[PBEsol] Zn3SiGe2P6 (space group C2): bulk modulus B = 87 GPa